Q: What does vdW-DF-cx give for Ag$_6$Au$_2$Li$_3$ [C2/m, #12] (remark: doubtful: it includes the strain energy of another functional's geometry)?
A: The enthalpy of mixing ΔH$_{mix}$ from the C2/m end members Li$_3$Au$_8$ and Li$_3$Ag$_8$ is -22.27 meV atom⁻¹.

Task: estimate the hybrid DFT (HSE06) result for the (001) surface of Pd$_{12}$W [Im$\bar{3}$, #204] (d$_{slab}$ = 11.0 Å) (remark: doubtful: it includes the strain energy of another functional's geometry).
Answer: surface energy 1.63 J/m^2

Q: What does hybrid DFT (HSE06) give for Ba3LaO4 [C2/m]?
A: The D(E) averaged from about 0.2 eV below to about 0.2 eV above E$_F$ is 0.209 states/eV per atom.

Q: What does DFT (r2SCAN) give for Ir substituting for Co in CrCoPt2 [P4/mmm] (1 in 8) (remark: doubtful)?
A: The D(E) averaged from about 0.4 eV below to about 0.4 eV above E$_F$ is 0.819 states/eV per atom, the electron spin polarization in an energy window around E$_F$ is 28.46 %, the cell spin magnetic moment is 38.6 μ_B and the maximum atom-resolved spin moment is 3.030 μ_B.

Q: What does hybrid DFT (HSE06) give for phosphorus substituting for sulfur (site 1 of 3) in Pb$_5$S$_3$Se$_3$Sn [Pmm2, #25] (substituted fraction x = 1/12)?
A: The calculated maximum gap around the Fermi energy is 0.211 eV and the calculated energy gap between occupied and unoccupied states is 0.000 eV.

Task: estimate the hybrid DFT (HSE06) result for Mg substituting for Si in HfSiO4 [I41/amd] (1 in 6).
Answer: calculated maximum gap around the Fermi energy 5.757 eV, calculated energy gap between occupied and unoccupied states 0.394 eV, cell spin magnetic moment 2 μ_B and maximum atom-resolved spin moment 0.357 μ_B
In the lab, undoped HfSiO4 (amorphous) shows a band gap of 6.0 eV.

Task: estimate the PET-OMat-S (machine-learned potential) result for Co2NiAu6Ga6 [R3].
Answer: B$_0$ 102 GPa

Q: What does HISS give for Ag$_3$AuSc$_2$ [P4mm, #99]?
A: The D(E) averaged from about 0.4 eV below to about 0.4 eV above E$_F$ is 0.294 states/eV per atom.

Task: estimate the PET-OMat-S (machine-learned potential) result for a neutral Si vacancy (site 3 of 5) in Ru8GeSi7 [P4/mmm] (32-atom cell, from the pure elements).
Answer: energy of formation 1.26 eV

Q: What does hybrid DFT (HSE06) give for the (100) surface of Ag$_2$Al$_2$La [P4/nmm, #129] (d$_{slab}$ = 6.6 Å)?
A: The calculated E$_g$ is 0.00 eV.

Q: What does EAM (force field) give for Cu$_8$Ti [I4/mmm, #139]?
A: The volume per atom is 12.4 A^3/atom.

Task: estimate the HISS result for the (110) surface of Mo$_2$NiRh [Pmmm, #47] (d$_{slab}$ = 6.6 Å) (remark: doubtful: it includes the strain energy of another functional's geometry).
Answer: surface energy 2.88 J/m^2

Q: What does MACE-MPA-0+D3(BJ) (machine-learned potential) give for Bi$_3$PRh$_4$S$_4$ [R3, #146]?
A: The E$_{form}$ is -0.56 eV atom⁻¹.

Task: estimate the hybrid DFT (HSE06) result for gallium substituting for boron (6-fold site) in B$_3$Ru$_2$ [P6$_3$/mmc, #194] (substituted fraction x = 1/24).
Answer: D(E) averaged from about 0.4 eV below to about 0.4 eV above E$_F$ 0.165 states/eV per atom

Task: estimate the DFT (PBEsol) result for a neutral Sc-on-Zn antisite (site 2 of 3) in Sc6Zn5Si [Cmmm] (36-atom cell, from the pure elements).
Answer: energy of formation 1.61 eV

Task: estimate the SevenNet-l3i5 (machine-learned potential) result for a neutral indium interstitial in Ag$_4$In$_8$Sr [C2/m, #12] (26-atom cell, chemical potentials of the pure elements).
Answer: energy of formation 0.73 eV